At the RPBE//rev-vdW-DF2 level, the reaction Ru(tmm)* + O* → Ru* + CH2C(CH2)CH2O* on Ru(10-11) (tmm: trimethylenemethane) (remark: the saddle is only one stage's, and another may be higher; DFT didn't follow the whole path) shows an activation barrier from the separately adsorbed reactants of 2.18 eV.

According to optB88-vdW//rev-vdW-DF2, the reaction CH2CCH* + O* → CHCCH* + OH* on Mo(110) (remark: the same calculation in rev-vdW-DF2 missed its lab check) has an activation barrier from the separately adsorbed reactants of 1.67 eV.